DFT results

clean GaAs(110) surface, etch step *AsH2 + *AsH → *As + AsH3(g) (AsH3 forming from AsH2 and a neighbouring AsH; once the site has reacted with 3 HF), 1.35 nm² surface cell
functional: HSE06-D3(BJ)//r2SCAN+rVV10
remark: not checked against measurements; the initial surface may have a lower form; the product's form varies between like surfaces; the reference surface relaxed to a lower form
energy change on reaction to the separated products: 1.62 eV
ΔE_rxn to the adsorbed (pre-desorption) products: 0.42 eV

reaction Ir(EtCp)(chd)* → Ir(EtCp)* + chd* on Ir(111) precovered with 3.7 NH per nm², 1.61 nm² cell, chd: 1,3-cyclohexadiene
functional: harmonic transition-state theory on r2SCAN+rVV10//rev-vdW-DF2
remark: the same calculation in rev-vdW-DF2 missed its lab check on clean surfaces' barriers; the layer has a lower arrangement that the search missed; the search may have missed a lower arrangement of the layer; DFT didn't follow the whole path; may be too fast, as any rise to the separated fragments isn't counted
log₁₀ of the forward rate constant kf (s⁻¹) at 200 °C: -3.3
log₁₀ of the forward rate constant kf (s⁻¹) at 300 °C: -0.3
log₁₀ of the forward rate constant kf (s⁻¹) at 400 °C: 1.8
log10 of the unblocked reaction probability per gas-surface encounter at 300 °C (no blocking by the layer): -8.4

RuTi intermetallic (Pm3̄m, No. 221), vacancy-assisted Nb migration, Ru-site substitutional–vacancy pair, vacancy also on the Ru site
functional: PBEsol on r2SCAN geometries
remark: not checked against measurements; a structure wasn't relaxed in its final electronic state; an upper bound; activation energies built on it missed their lab check
barrier to long-range 3D migration: 4.08 eV
peak energy of the highest impurity–vacancy exchange step, measured from the most strongly bound impurity–vacancy pair: 2.53 eV

alpha-GaN, In–F complex (In_Ga–Fᵢ), charge 0, spin 1/2, about C1 symmetry, nucleus: Ga with 4 N at 1.91 to 1.94 Å, 1.91 Å from the atom with the most spin
functional: DD-PBE0 on HSE06 geometries
remark: this charge is never the stable one
CQ(⁶⁹Ga): 14.5 MHz
atomic spin population (Voronoi partitioning): 0.001 electrons

the gas-phase ligand exchange Ir(acac)(cod) + AlCl3 → Ir(cod)Cl + Al(acac)Cl2, acac: acetylacetonate, cod: 1,5-cyclooctadiene
functional: ωB97X-D3(BJ)
distance between the Ir and O atoms of the reacting bond in the first reactant: 2.06 angstrom
BO_Mayer(Ir–O) of the reacting bond in reactant 1: 0.87
Hirshfeld partial charge on the Ir atom of the first reactant: 0.20 e
r(Al-Cl) for the reacting bond of reactant 2: 2.07 angstrom
Mayer bond order of the second reactant's reacting aluminum–chlorine bond: 1.27
net atomic charge of Al in the second reactant from Hirshfeld analysis: 0.54 e

clean (111) surface of copper, O atom (bonded to C; O-C 1.14 Å; one of 2 alike) of intact adsorbed Co2(CO)8, adsorbate coverage of 1.14 per nm²
functional: r2SCAN ΔSCF on r2SCAN+rVV10 geometries
remark: not checked against measurements; at best metastable, as a reacted form is lower; a charge-transfer final state, so the main line may lie higher
ΔEB(O 1s) + Φ(adsorbate-free surface), relative to the average over 6 O bonded to C in gaseous Co₂(CO)₈: -1.87 eV
final-state (screening) part of the O 1s shift (relative to O bonded to C in gaseous Co2(CO)8, a mean over 6 such atoms, after adding the adsorbate-free surface's work function): -1.89 eV

zincblende ZnS (F4̄3m, No. 216), Sc replacing Zn (Sc_Zn), lowest-energy structure taken separately for each charge
functional: DD-r2SCAN
remark: not checked against measurements
(+/0) CTL above the VBM: 3.25 eV
pressure coefficient of the (+1/0) transition level relative to the valence band maximum: -6 meV/GPa
pressure coefficient of the depth of the (+1/0) charge transition level below the conduction band edge: 67 meV/GPa
lab value: ZnS (phase not stated): defect level below the conduction band 0.35 eV (for Sc, donor, Zn site)

amorphous In-Ga-Zn oxide (In:Ga:Zn = 2:1:3), O atom (neighbours In at 2.03 Å (which has 6 O), In at 2.19 Å (6 O), In at 2.20 Å (6 O), In at 2.35 Å (5 O)), defect-free, quenched sample 2, 1 eV broadening, energy scale calibrated to ZnO's measured peak
functional: LAK with a full core hole on r2SCAN geometries
remark: such values missed their lab check; a learned potential made the glass
oxygen K-edge XAS onset (0.25 Mb cross-section threshold): 531.63 eV
absorption-weighted mean photon energy ⟨E⟩ at the O K edge from 528 to 548 eV: 538.29 eV
oxygen K-edge absorption peak energy (1st of 3 peaks): 533.2 eV
photon energy of O K-edge absorption peak 2 of 3: 536.8 eV
O K-edge photoabsorption peak location (no. 3 of 3): 540.3 eV